Calculations on an In atom (bonded to 6 O; 4.00 Å from the defect) at interstitial H (charge -1; as H on metal; nearest metals Zn at 1.8 Å, In at 1.8 Å, In at 2.6 Å, In at 3.2 Å and Ga at 3.3 Å) in non-crystalline InGaZnO4 with r2SCAN meta-GGA (remark: not checked against measurements; a learned potential made the glass; usually not the lowest form at this charge; includes a lasting rearrangement of the glass; without the cell's charged background, about 0.2 eV higher per unit of positive charge; with the core hole its sign may differ) yield an initial-state In 1s binding energy relative to the average for indium in the defect-free film of 0.10 eV and a defect-induced initial-state shift in the In 1s binding energy of the same atom of -0.03 eV.